Q: What does r2SCAN-D4//ωB97X-D3(BJ) give for gaseous ReI5 (name: rhenium pentaiodide) (remark: the singlet is spin-contaminated, so the true gap is probably about twice this)?
A: The relative electronic energy of the singlet (triplet = 0) is 0.27 eV.

Task: estimate the HSE06 on r2SCAN+rVV10 geometries result for a free-standing Hf₀.₅Zr₀.₅O₂ slab (parent phase: polar orthorhombic Pca21, orientation: (101), cation layers: 8) (c is the polar axis, cation planes alternate between Hf and Zr, in-plane strain +3% (biaxial), nothing adsorbed) (remark: this method missed its lab check; it may have no barrier to the lower form; only metastable; the k-mesh can miss a band edge).
Answer: ionization energy from the bulk VBM at the positive polar surface 6.51 eV and ionisation energy I from bulk Ev at the surface with negative bound charge 7.67 eV

Q: What does optB88-vdW//rev-vdW-DF2 give for the reaction MoO₂Cl₂* + Si* → MoO₂Cl* + SiCl* on Mo(110) precovered with 10.7 Si per nm² (1.12 nm² of surface per periodic cell) (remark: the same calculation in rev-vdW-DF2 missed its lab check on clean surfaces' barriers; the surface itself rearranges; the clean surface's value is doubtful)?
A: The transition-state energy relative to that on the clean surface, both referenced to the gas phase is 2.70 eV.

Q: What does r2SCAN with HSE06 band edges + a polaron self-interaction correction give for a F dopant on an O site (F_O) in monoclinic ZrO₂ (4e Wyckoff site with mixed coordination by zirconium (3) and oxygen (1), ⟨d⟩ = 2.21 Å over all neighbours) (remark: the host's gap may be too narrow; this method missed its lab check)?
A: The transition level ε(0/+) measured from the VBM is 4.80 eV and the transition level ε(0/+) measured down from the CBM is 0.40 eV.

Q: What does transition-state theory on r2SCAN+rVV10 give for the reaction [C2H3O2]* + MoCl5 → Cl* + [C2H3O2]MoCl4* at a full inhibitor layer of acetic acid (bound by AcOH → C2H3O2* + ½ H2; 7.2 per nm²), less one molecule per cell, on bare Pt(111) (1.67 nm² cell, gas at 10 Pa) (remark: not checked against measurements; a product has no bond to the surface, and might desorb; each molecule is taken to wait as the bound ion; the adsorbed precursor is ionized, so this holds only at about one per cell; the product can fall back, so it assumes a further step that takes 1 s; with estimated vibrations)?
A: The log10 of net reaction events per site per second at 250 °C, disregarding competing reactions is -0.2, the log10 of net reaction events per site per second at 400 °C, disregarding competing reactions is -1.8 and the log10 of net reaction events per site per second at 550 °C, disregarding competing reactions is -3.9.

Q: What does DFT (PBEsol) give for F-substituted, titanium-deficient TiO₂ (α-PbO₂ type, 4 O replaced and 1 Ti removed per 8 f.u.) (lowest in energy of the arrangements tried, cell shape and volume relaxed) (remark: the same calculation in r2SCAN+rVV10 missed its lab check; these methods wrongly put other TiO2 phases below rutile; the α-PbO2-type cell's phonons weren't tested)?
A: The energy relative to rutile is 8.5 meV per formula unit.

Q: What does rev-vdW-DF2 give for hexafluoroacetylacetone (enol) adsorbed on TiN(111), with a full layer of O in the places of the next N (adsorbed as the whole molecule, 1.08 per square nanometre) (remark: not checked against measurements; an idealized termination; a bond of the surface opens)?
A: The E_slab+ads − E_slab − E_ads,free is -0.62 eV.

Task: estimate the r2SCAN+rVV10 result for one CO molecule in amorphous SiO₂ (densified) (most stable site in a single supercell, center 2.56 Å from the nearest unperturbed host atom, shortest guest–host distance d(C–O) = 2.69 Å, static) (remark: the glass is a bond-switching model).
Answer: QTAIM charge of the molecule -0.01 e, length of the intramolecular bond (r_intra) 1.136 Å, maximum atomic displacement of the glass 0.19 Å and glass strain energy 0.07 eV